First-principles data

At the TASK on r2SCAN geometries level, rutile GeO2 (P42/mnm) with Ti/(Ti+Ge) = 6.25% (2.2×10²¹ cm⁻³) (regularly spaced neutral dopants, constrained to the pristine r2SCAN cell, no SO coupling) (remark: not checked against measurements) shows a mean energy of the lowest Ti d resonance in the conduction band relative to the VBM of 3.75 eV, a bottom of the lowest-lying titanium d band within the conduction band, with respect to the VBM of 3.59 eV, a top of the lowest resonant Ti d band in the CB, measured from the VBM of 3.87 eV, an occupation of the lowest Ti d level in the conduction band of 0.0 % and a share on Ti of the lowest Ti d level in the conduction band of 86 %.